DFT results

Compound & Case & Functional & Remark & Energy of the transition state less that on the clean surface, both relative to the gas [eV] \\
\hline
reaction O2* → 2 O* on Ru(10-15) precovered with 0.6 cymene per nm² & 1.69 nm² cell, cymene: p-cymene & rev-vdW-DF2 & this method missed its lab check on clean surfaces' barriers; the search may have missed a lower arrangement of the layer; the clean surface's value is doubtful; the clean surface's cell may differ in width & 0.03 \\
reaction MoCp(CO)2(NO)* → MoCp(CO)2* + NO* on Mo(110) precovered with 9.1 CO per nm² & slab cell with a surface area of 1.75 nm² & r²SCAN+rVV10//rev-vdW-DF2 & the same calculation in rev-vdW-DF2 missed its lab check on clean surfaces' barriers; the barrier may be too high, as the path starts above the reactants' lowest state; the saddle has no imaginary mode on a rigid slab; a lower path, on which other bonds change too, may exist & 2.44 \\